First-principles data

Ta (Im-3m, #229), vacancy-mediated Nb diffusion on the Ta sublattice, path: the lowest for long-range travel / RPBE (remark: a rival form or path lies close; the same calculation in PBEsol missed its lab check) / ΔVm (> 0 if the migration barrier rises under compression): 0.7 Å^3 / dE_m/dε for in-plane biaxial strain, (110) plane (ε > 0 in tension, min. over orientations): -50 meV/% / rate of change of the diffusion barrier with equibiaxial tensile strain in the (110) plane, highest value over orientations: 33 meV/% / minimum strain derivative of the migration barrier over orientations, uniaxial stress along [100] (tensile strain positive): -3 meV/% / highest change in migration barrier per unit tensile strain over all orientations, uniaxial stress along [100]: -1 meV/%